At the GGA-PBE level, In2GaAlP4 (Fmm2) (remark: doubtful: the result may have an error that comes from the set-up or the analysis) shows a mean first-shell distance at the P site of 2.465 Å.